First-principles data

Within HSE06+BSE, CsK2Br3 in P-3m1 is found to have a RI at 589 nm (incl. excitons) of 1.811.
intermetallic Mo₂Zn in P3̄m1 (on the lattice of Mo2Al) was studied in HSE03, where its theoretical VBM–CBM gap equals 0.0 eV.
Within GGA-PBEsol, Ta2NbCN2 in Cm is found to have a bulk modulus K of 334 GPa.
Within GW (G0W0 from LDA), the lithium aluminum sulfide LiAlS₂ in P6₃/mmc is found to have a theoretical min. direct gap of 3.661 eV.